Computed values

Formula  System  Functional  Li–Si bond length at the defect (64-site supercell, single k-point) [Å]  Mean Si–Ga distance over 4 neighbors of the defect Si atom in a 64-site cell with one k-point [Å]
GaAs  defect pair of Si substituting for As and the Li interstitial, charge state 0, C_3v symmetry  RPBE at r2SCAN's lattice  2.469  2.397